- 4H-silicon carbide in P63mc, Au dopant on a Si site (Au_Si), 4H polytype, charge 0, spin 3/2, on the hexagonal site of Si, about C3v symmetry, nucleus: C with 4 Si at 1.87 to 1.89 Å, 4.77 Å from the atom with the most spin, mean of 6 alike: DD-PBE0 on HSE06 geometries carbon-13 contact hyperfine coupling 4.53 MHz, dipolar ¹³C hyperfine coupling constant T (A∥ = a_iso + 2T) 1.58 MHz, net spin within the atom's Voronoi cell 0.041 electrons
- h-boron nitride in P63/mmc, C dopant on a N site complexed with a Be dopant on a B site (C_N–Be_B), at the measured lattice, charge 0, spin 1, about C2v symmetry, nucleus: C with 2 B at 1.50 Å and 1 Be at 1.76 Å, part of the defect and with the most spin: DD-PBE0 on HSE06 geometries (remark: the ground state is unsure) carbon-13 contact hyperfine coupling 33.5 MHz, dipolar ¹³C hyperfine coupling constant T (A∥ = a_iso + 2T) -33.5 MHz, net spin within the atom's Voronoi cell 1.265 electrons
- diamond (carbon), substitutional O complexed with substitutional O (O_C–O_C), charge -1, spin 1/2, about Cs symmetry, nucleus: C with 4 C at 1.48 to 1.55 Å, 1.48 Å from the atom with the most spin, mean of 2 alike: HSE06 hybrid DFT carbon-13 contact hyperfine coupling -27.7 MHz, dipolar ¹³C hyperfine coupling constant T (A∥ = a_iso + 2T) 1.13 MHz, net spin within the atom's Voronoi cell -0.004 electrons, spin-up minus spin-down s occupation in the atom's PAW sphere -0.004 electrons, site-projected net spin of p character (PAW sphere) -0.018 electrons